First-principles data

compound, system, functional, remark, result
amorphous SiO2 with 4.1 OH per nm², "reaction [C8H17O3P]H* + MoCl5 → [C8H17O3P]MoCl4* + HCl at a full inhibitor layer of octylphosphonic acid (bound by OctPO3H2 + OH* → PC8H18O3* + H2O; 4.1 per nm²), less one molecule per cell,, 1.45 nm² cell, gas at 10 Pa", transition-state theory on rev-vdW-DF2//r²SCAN+rVV10, "not checked against measurements; a chelated product may be lower; from a constrained structure, not a true saddle; one patch of a glass that a learned potential made; the products lie above the transition state; the reference layer relaxed to a lower form; the slab has a lower form; with estimated vibrations", "log10 of net reaction events per site per second at 250 °C, disregarding competing reactions -7.5; log10 of net reaction events per site per second at 400 °C, disregarding competing reactions -5.9; log10 of net reaction events per site per second at 550 °C, disregarding competing reactions -5.0"
bare W(110), "reaction C8H17S* → C8H17* + S* at a full inhibitor layer of 1-octanethiol (bound by OctSH → C8H17S* + ½ H2; 6.1 per nm²), 1.48 nm² cell", transition-state theory on r²SCAN+rVV10, "this method missed its lab check on layers' densities and losses; the product can fall back, so it assumes a further step that takes 1 s; the products may lie far above their lowest places; with estimated vibrations", "log10 of net reaction events per site per second at 150 °C, disregarding competing reactions -3.0; log10 of net reaction events per site per second at 250 °C, disregarding competing reactions -2.5; log10 of net reaction events per site per second at 350 °C, disregarding competing reactions -2.2; log10 of net reaction events per site per second at 450 °C, disregarding competing reactions -1.9"
bare TiN(100) slab, "reaction Mo(CO)6 → Mo(CO)5* + CO* at a full inhibitor layer of butanal (bound by butanal → C4H7O* + ½ H2; 5.6 per nm²), surface cell area 1.78 nm², p = 10 Pa", transition-state theory on r²SCAN+rVV10, "not checked against measurements; from a constrained structure, not a true saddle; the product can fall back, so it assumes a further step that takes 1 s; with estimated vibrations", "log10 of net reaction events per site per second at 150 °C, disregarding competing reactions -33.4; log10 of net reaction events per site per second at 250 °C, disregarding competing reactions -30.0; log10 of net reaction events per site per second at 350 °C, disregarding competing reactions -27.7"
bare (0001) face of ruthenium, "reaction [C4H9S]* + Ru(acac)3 → acac* + [C4H9S]Ru(acac)2 (Ru(acac)3 = tris(acetylacetonato)ruthenium) at a full inhibitor layer of butanethiol (bound by BuSH → C4H9S* + ½ H2; 5.7 per nm²), less one molecule per cell,, surface cell area 1.57 nm², p = 10 Pa", transition-state theory on r²SCAN+rVV10, "not checked against measurements; a structure isn't fully relaxed; a surface atom is drawn up, over an unknown barrier; from a constrained structure, not a true saddle; the final products' energy is unknown; with estimated vibrations", "log10 of net reaction events per site per second at 150 °C, disregarding competing reactions -72.2; log10 of net reaction events per site per second at 250 °C, disregarding competing reactions -59.8; log10 of net reaction events per site per second at 350 °C, disregarding competing reactions -51.3"
"chlorinated monoclinic HfO2(-111), with 2.3 terminal Cl and 6.9 bridging Cl per nm²", "reaction Cl* + Hf(NMe2)4 → NMe2* + HfCl(NMe2)3 (Hf(NMe2)4 = tetrakis(dimethylamido)hafnium), 1.31 nm² cell, gas at 10 Pa", transition-state theory on r²SCAN+rVV10, this method missed its lab check on sticking probabilities; a lower path may exist; includes the strain of a crowded layer, "log10 of net reaction events per site per second at 150 °C, disregarding competing reactions -15.6; log10 of net reaction events per site per second at 250 °C, disregarding competing reactions -13.7; log10 of net reaction events per site per second at 350 °C, disregarding competing reactions -12.4; log10 of net reaction events per site per second at 450 °C, disregarding competing reactions -11.5"
bare (111) face of copper, "reaction Ru(EtCp)2 → Ru(EtCp)* + EtCp* (Ru(EtCp)2 = bis(ethylcyclopentadienyl)ruthenium) at a full inhibitor layer of butylsilane (bound by SiH3(nBu) → SiC4H11* + ½ H2; 6.1 per nm²), surface cell area 1.48 nm², p = 10 Pa", transition-state theory on r²SCAN+rVV10, "not checked against measurements; a surface atom is drawn up, over an unknown barrier; from a constrained structure, not a true saddle; its electronic state is in doubt; the final products' energy is unknown; with estimated vibrations", "log10 of net reaction events per site per second at 150 °C, disregarding competing reactions -61.0; log10 of net reaction events per site per second at 250 °C, disregarding competing reactions -49.5; log10 of net reaction events per site per second at 350 °C, disregarding competing reactions -41.6"